DFT results

Calculations on an O atom (bonded to 1 In and 2 Ga at 1.86 to 2.08 Å) in amorphous In-Ga-O with In:Ga = 1:2 (undefected host, quenched structure no. 5) with LAK on r²SCAN geometries (remark: such values missed their lab check; a learned potential made the glass) yield a ¹⁷O quadrupolar coupling constant C_Q of 3.49 MHz.
With hybrid DFT (HSE06), we obtain for beryllium at the silicon position in hafnium orthosilicate (I41/amd) a ZPL position for electron capture by a center of charge -1 of 5.54 eV, a Franck–Condon shift for electron capture at charge -1 of 1.48 eV, a mean phonon energy Eph for capture of an electron by the -1 charge state of 64 meV, a Huang–Rhys factor (lower bound) for electron capture in the -1 charge state of 23.3, a classical barrier height Eb for radiationless electron capture at defect charge -1 of 2.78 eV and an emission maximum assuming radiative electron capture by a center of charge -1 of 4.06 eV.
With DFT (PBEsol), we obtain for Ni diffusion along the coincidence interface of Rh(111) with Al-terminated α-Al2O3(0001) (matched at 3:1 surface cells, rotated by 30°, Al2O3 strained by -2.2% and -2.2%) (remark: the same calculation in r2SCAN missed its lab check; an idealized interface; the cell's two interfaces act on each other across the thin layer) a segregation energy relative to the most stable site in bulk Rh (negative = favourable) of -0.17 eV.
Calculations on the reaction of adsorbed Ti(CH3)Cl3 with adsorbed Si to form adsorbed Ti(CH3)Cl2 and adsorbed SiCl on Si/Ti-terminated Ti5Si3(0001) with harmonic transition-state theory on rev-vdW-DF2 (remark: this method missed its lab check on barriers; the program warned about an electronic state; the barrier may be too low, as DFT didn't follow the whole path) yield a base-10 logarithm of the per-site forward rate constant in s⁻¹ at 200 °C and unit coverages of 4.8, a base-10 logarithm of the per-site forward rate constant in s⁻¹ at 300 °C and unit coverages of 6.2, a base-10 logarithm of the per-site forward rate constant in s⁻¹ at 400 °C and unit coverages of 7.2 and a common logarithm of the rate constant of the back reaction in s⁻¹ per site, at 300 °C and unit coverages of 1.2.
Calculations on an ordered monolayer of the amine C6H7N (R-NH2 → RNH2*, R = phenyl) on bare Ru(0001) substrate (2-molecule cell, 4.54 molecules/nm²) with r²SCAN+rVV10 on rev-vdW-DF2 geometries (remark: this kind of calculation missed its lab check; such changes were mostly too negative; not every molecule is bonded to the surface) yield a change in work function after coating (Δφ) of -1.86 eV.
Calculations on the reaction O-H* + AlCl3 → O-AlCl2* + HCl (first ligand exchange) on amorphous Ta2O5 with 4.7 OH per nm² (1.27 nm² cell) with HSE06-D3(BJ)//r²SCAN+rVV10 (remark: r2SCAN+rVV10 missed its lab check on barriers; a higher saddle may lie on the way; one patch of a glass that a learned potential made) yield a TS energy vs. separated reactants of -1.86 eV and a barrier for the back reaction out of an intermediate of 0.59 eV.
With optB88-vdW//rev-vdW-DF2, we obtain for SiH2I adsorbed on Co/Si-terminated CoSi(100) precovered with 2.6 acac per nm² (1.56 nm² cell, acac: acetylacetonate) (remark: the same calculation in rev-vdW-DF2 missed its lab check on clean surfaces) a formation energy w.r.t. SiH4(g) + HI(g) + H2(g) of -1.40 eV.
Calculations on the TaC/Al0.75Y0.25N/TaC stack in short circuit ((0001)-oriented wurtzite film, C-terminated (111) electrodes) (ferroelectric: 8 cation layers, single domain, ordering: zigzag minority-cation chains, electrodes: rock-salt TaC strained to the ferroelectric, interfaces: abrupt) with r²SCAN+rVV10 (remark: not checked against measurements; the electrode is strained by up to 6.2%) yield an out-of-plane polarisation at the film centre normalised to the bulk value of 104 %.
With r²SCAN with half a core hole, we obtain for an O atom (neighbours Ga at 1.83 Å (which has 4 O), Ga at 1.84 Å (5 O), Zn at 2.16 Å (6 O)) in amorphous Ga-Zn-O with Ga:Zn = 2:1 (melt-quench model no. 1, without defects, 1 eV smearing, energy calibration from the experimental ZnO peak position) (remark: such values missed their lab check; a learned potential made the glass) a photon energy at which the O K-edge absorption cross section first reaches 0.25 Mb of 532.60 eV, an E_centroid (O K-edge XAS, 528–548 eV) of 539.31 eV, an energy of the 1st of 2 peaks in the oxygen K-edge X-ray absorption spectrum of 535.9 eV and an O K-edge XAS peak position (peak 2 of 2) of 539.2 eV.
Calculations on N on O's site next to Sc on Zr's site in monoclinic ZrO2 (P21/c) (in its lowest form at each charge) with hybrid DFT (HSE06) (remark: the spin is unsure; not checked against measurements) yield a min eig(Pij), elastic dipole tensor, q = +2, EF − E_VBM = 0 (positive for expansion) of -3.7 eV, an intermediate principal value of the elastic dipole tensor (positive = expansive) for charge state +2, Fermi level at the VBM of 0.7 eV and a maximum principal elastic dipole, charge +2, EF − E_VBM = 0 (positive for expansion) of 9.3 eV.
Calculations on the reaction SiH3SiH2* → SiH3* + SiH2* on Si-terminated HfSi(210) (axes b < c < a) with rev-vdW-DF2 (remark: not checked against measurements; an adsorbate has partly split) yield a ΔE_rxn (species adsorbed separately) of 0.18 eV.
Calculations on the reaction CoCp(CO)2 → Co(C5H5)(CO)* + CO* (dissociative adsorption) on adsorbate-free Nb(110) (1.23 nm² slab cell) with r²SCAN+rVV10 (remark: not checked against measurements) yield a binding energy before reaction (negative if bound) of -5.99 eV, an overall reaction energy, from the separated reactants to the product of -5.77 eV and a ΔE_rxn from the separated reactants to the product, at the most favourable site found of -6.15 eV.
Calculations on Zr at the fcc Cu Σ27(115)[1-10] symmetric tilt grain boundary (one impurity atom per 1.00 nm²) with RPBE (remark: only its sign in r2SCAN was checked against measurements) yield a free-surface minus interface segregation energy per solute atom (Rice-Wang, negative = embrittling), with the most stable site on either fracture surface of 0.43 eV.
With r²SCAN on r²SCAN+rVV10 geometries, we obtain for a Ru atom (bonded to H and 10 C) of intact adsorbed (benzene)(1,3-cyclohexadiene)ruthenium on dried amorphous SiO2, with strained, exposed Si and 1.4 free OH per nm² (coverage 0.69 per nm²) (remark: one small patch, and a learned potential made the glass; the surface is metastable, as it has a lower form) a Ru Bader charge (ground state) of 0.69 e, a Bader charge on Ru in the core-hole state, including the charge of the hole of 0.40 e and a Bader electrons gained by the adsorbate upon core-hole creation (overestimates the charge transfer) of 0.14.
Calculations on the hydrolysis of the Si-Si bond in SiF3-SiH2F (a cluster model of silicon) in aqueous solution (extra explicit H2O: 3, medium: pure water, mechanism: associative) with PBE0-D3(BJ)/SMD//B3LYP-D4 (remark: this method missed its lab check; the change with temperature is unreliable) yield a log10(k_Eyring/s⁻¹) per bond at 80 °C in pure water of -0.7 and a log10(k_Eyring/s⁻¹) per bond at 160 °C in pure water of 0.3.
With hybrid DFT (HSE06), we obtain for zirconium at the indium position complexed with zinc at the indium position in c-indium(III) oxide (charge +1, spin 1/2, on the In site with 6 O at a mean 2.19 Å and the In site with 6 O at a mean 2.19 Å, about C1 symmetry, nucleus: In with 6 O at 2.15 to 2.19 Å, 2.17 Å from the atom with the most spin) a NQCC of ¹¹⁵In of -110 MHz, a quadrupolar asymmetry parameter ηQ of 0.02, an integrated spin magnetization in the atom's Voronoi volume of -0.009 electrons, a s-orbital spin population in the atom's PAW sphere of -0.005 electrons, a p-projected spin magnetization within the atom's PAW sphere of -0.007 electrons and a d-projected spin magnetization within the atom's PAW sphere of -0.001 electrons.
With PBEsol on HSE06 geometries, we obtain for C on Al's site next to F on O's site in α-Al2O3 (R-3c) (charge +3, spin 1/2, about C1 symmetry, nucleus: O with 4 Al at 1.87 to 2.06 Å, 2.43 Å from the atom with the most spin) (remark: the sign means little, as η is near 1) an e²qQ/h for ¹⁷O of 1.26 MHz.
Calculations on antipolar orthorhombic (Pbca) ZrO2 co-doped with 3.12 cat.% Ba and 3.12 cat.% Mo (no applied stress, one SQS realization with cell contents Zr30BaMoO64) with DFT (r2SCAN) (remark: not checked against measurements) yield a smallest pseudocubic lattice constant of 5.066 angstrom, an intermediate pseudo-cubic cell parameter of 5.121 angstrom and a largest pseudocubic lattice parameter of 5.284 angstrom.
With r²SCAN+rVV10, we obtain for a neutral Si atom on C's site in clean diamond(001)-2×1 slab (1.01 nm² slab cell) (remark: this method missed its lab check; a structure isn't fully relaxed; its electronic state is in doubt) an energy change on moving the atom from the ninth to the fourth layer, beneath a dimer row of 1.15 eV.
With hybrid DFT (HSE06), we obtain for a Ga vacancy near the interface of Al2O3 on As-terminated In0.5Ga0.5As(001) (8.4 Å into the In0.5Ga0.5As from interface 2, the lower As-terminated (001) face of In0.5Ga0.5As against Al2O3, at a site bonded to 4 As) (remark: one site in one model; the defect moves or rebonds away from this site) a total spin moment in charge state +1 of 0.00 μ_B and a shortest As-As distance across the vacancy in charge state +1 of 2.47 angstrom.
Calculations on the reaction Ge-Se + NH3 → Ge-NH2 + H-Se of one molecule with one Ge-Se bond in non-crystalline GeSe2 (at one 2.4 Å bond picked for a low product, with the attacked Ge bonded to 4 Se, and the leaving Se to 1 Se and 1 Ge at an angle of 108° to the bond, in the product) with r²SCAN+rVV10 (remark: a learned potential made the glass) yield a Ge–Se distance for the scissile bond (attacked to departing atom) of 5.29 angstrom, a d(Ge–N) between the attacked atom and the N from the molecule of 1.82 angstrom, a N(molecule)–H(transferred) distance of 2.53 angstrom and a r(leaving Se···transferred H) of 1.48 angstrom.
Calculations on an O atom (bonded to 1 In and 2 Ga; 2.59 Å from the defect) at interstitial H (charge -1; as H on metal; nearest metals Ga at 1.7 Å, Zn at 1.8 Å, Ga at 2.7 Å, Ga at 3.1 Å and In at 3.2 Å) in amorphous phase of In-Ga-Zn-O with 2:3:1 cation stoichiometry with DFT (r2SCAN) (remark: such values missed their lab check; a learned potential made the glass; usually not the lowest form at this charge) yield a ¹⁷O quadrupolar coupling constant C_Q of 5.01 MHz and a ηQ of 0.65.
With transition-state theory on RPBE with r²SCAN+rVV10's prefactor, we obtain for a single tin adatom at the B-type step edge, with its triangular microfacet, on silver (111) (remark: the same calculation in r2SCAN+rVV10 missed its lab check on barriers; the adatom is metastable, as it's lower once it enters or rearranges the surface) a periphery-diffusion hopping rate per path along the foot of the step at 25 °C of 4.9e+07 s⁻¹, a periphery-diffusion hopping rate per path along the foot of the step at 100 °C of 4e+08 s⁻¹, a periphery-diffusion hopping rate per path along the foot of the step at 250 °C of 4.3e+09 s⁻¹ and a periphery-diffusion hopping rate per path along the foot of the step at 400 °C of 1.6e+10 s⁻¹.
With DFT (r2SCAN), we obtain for the recoil ejection of O from the surface of bare hexagonal La2O3(0001) (kick along the outward normal to the O atom, which has 3 O-La bonds to the surface and is outermost, 1.20 nm² cell at 0 K) (remark: not checked against measurements) a frozen-geometry removal energy E_rem of neutral O of 9.69 eV.
Calculations on the gas-phase abstraction Ti(CH3CH(CH3)O)4 + H → Ti(CH3CH(CH3)O)3(CH3C(CH3)O) + H2 with ωB97M-V//ωB97X-D3(BJ) yield a transmission coefficient κ (Eckart tunneling, highest TS, 100 °C) of 1.6, a transmission coefficient κ (Eckart tunneling, highest TS, 200 °C) of 1.3, a transmission coefficient κ (Eckart tunneling, highest TS, 300 °C) of 1.2 and a transmission coefficient κ (Eckart tunneling, highest TS, 400 °C) of 1.2.
With optB88-vdW//rev-vdW-DF2, we obtain for the reaction Mo((CH3)3CN)2(N(CH3)2)2* → Mo((CH3)3CN)2(CH3NCH2)(N(CH3)2)* + H* on Mo(321) precovered with 3.0 N(CH3)2 per nm² (simulation cell of 1.67 nm² in the surface plane) (remark: the same calculation in rev-vdW-DF2 missed its lab check on clean surfaces' barriers; it binds differently on the clean surface; the clean surface's value is doubtful; further bonds break past the saddle) an ETS(covered) − ETS(clean), both relative to the gas phase of 4.66 eV.
Calculations on the reaction Hf* + 4 F* + en(g) → Hf vacancy + HfF4(en)(g) (en = ethylenediamine) at a top Hf atom (originally bonded to 6 F; already out on the surface, 6.3 Å from its lattice site) on fluorinated m-HfO2(-111), F areal density 18.3 × 10¹⁴ cm⁻² (with surface reconstruction, 1.31 nm² surface cell) with RPBE//r²SCAN+rVV10 (remark: not checked against measurements; the surface has many rebuilt forms, and lower ones may exist; the surface is metastable, as it has a lower form) yield an overall energy of reaction per atom etched of -0.29 eV.
Calculations on H3PO4 attack on the phosphosilicate glass (PSG) model cluster PO(OH)2-OPO(OH)2 in water with rupture of the P–O bond (with 3 extra explicit water molecules and 1 M etchant, via an associative route) with ωB97M-V/SMD//B3LYP-D4 (remark: this method missed its lab check) yield an electronic energy of the reactant complex relative to the isolated reactants of -83.0 kJ mol⁻¹, an electronic energy of the first transition state (P–O bond formation with hydrogen transfer) with respect to the isolated reactants of 5.7 kJ mol⁻¹, an electronic energy change on forming the intermediate adduct from the isolated reactants of -15.5 kJ mol⁻¹, an E_elec(TS2, P–O breaking and H transfer) − E_elec(separated reactants) of -6.6 kJ mol⁻¹ and a ΔEel(separated reactants → product complex) of -89.8 kJ mol⁻¹.
Calculations on the O atom (of those within 4 Å) whose 1s level changes most at an O vacancy holding one H (charge +1) in amorphous In-Zn-O with In:Zn = 1:3 with DFT (r2SCAN) (remark: such values missed their lab check; a learned potential made the glass; some sites aren't minima in HSE06; some sites include a lasting rearrangement of the glass) yield an average absolute quadrupolar coupling constant C_Q of O-17, 4 sites bonded to 4 Zn of 2.60 MHz.
Calculations on an oxygen vacancy defect complexed with boron at the magnesium position in magnesia (Fm-3m) (charge 0, spin 1/2, about Cs symmetry, nucleus: B with 2 O at 1.50 Å and 3 Mg at 2.48 to 2.51 Å, part of the defect and with the most spin) with PBEsol on HSE06 geometries yield a ¹¹B Fermi contact term A_iso of 572 MHz, an A_dip(¹¹B) (A∥ = A_iso + 2A_dip) of 26.8 MHz, a ¹¹B quadrupolar coupling constant CQ of -1.47 MHz and an integrated spin magnetization in the atom's Voronoi volume of 0.500 electrons.
Calculations on silver at the silicon position in β-silicon nitride (charge 0, spin 3/2, about Cs symmetry, nucleus: Si with 4 N at 1.71 to 1.74 Å, 4.13 Å from the atom with the most spin, mean of 2 alike) with hybrid DFT (HSE06) (remark: the isotropic part lacks core polarization) yield a Si-29 contact hyperfine constant of 5.16 MHz and a ²⁹Si anisotropic HFCC A_aniso (A∥ = A_iso + 2A_aniso) of -0.53 MHz.
Calculations on the CoSi2/Ga0.67Sc0.33N/CoSi2 stack in short circuit ((0001)-oriented wurtzite film, Si-terminated (111) electrodes) (8 cation planes thick, ordered alloy with zigzag chains of the rarer cation, fluorite-type CoSi2 strained to fit the film, abrupt single-domain model, at the interface that the polarization points toward) with r²SCAN+rVV10 (remark: not checked against measurements) yield an out-of-plane separation Δz between the film's outermost cations and the electrode's terminating plane of 2.29 angstrom, a buckling Δz of the first electrode plane of 0.17 angstrom, an area-normalized Bader charge of the adjacent half-electrode of -2.49 e/nm², a ⟨q_Bader⟩ of the film's outermost N atoms of -1.64 e and a maximum height of the film's N atoms above its outermost cation plane of -0.59 angstrom.